Computed values

optB88-vdW//rev-vdW-DF2 run on C2H5 adsorbed on the Rh(111) surface with 1.9 preadsorbed acetylacetonate ligands per nm², 1.57 nm² cell, acac: acetylacetonate (remark: the same calculation in rev-vdW-DF2 missed its lab check on clean surfaces) finished: formation energy w.r.t. CH4(g) + H2(g) = 0.81 eV
optB88-vdW//rev-vdW-DF2 run on CH2CHCHC(ads) on Ni2Al3(10-11) with Al termination (remark: the same calculation in rev-vdW-DF2 missed its lab check) finished: formation energy w.r.t. CH4(g) + H2(g) = 3.19 eV
r2SCAN+rVV10//rev-vdW-DF2 run on SiIOCH3 adsorbed on Si-terminated ZrSi2(021) (axes c < a < b) (remark: the same calculation in rev-vdW-DF2 missed its lab check) finished: E_f vs. CH4(g), H2O(g), SiH4(g), HI(g) and H2(g) = -1.54 eV
DD-PBE0 run on N_O in amorphous Ga-Zn oxide (Ga:Zn = 1:2), site-averaged, E_F at the CBM, relative to ½N2 and ½O2 (remark: a learned potential made the glass; not checked against measurements, and a related check on crystals missed) finished: E_f (q = +1) = 6.55 eV, E_f (q = -1) = 3.01 eV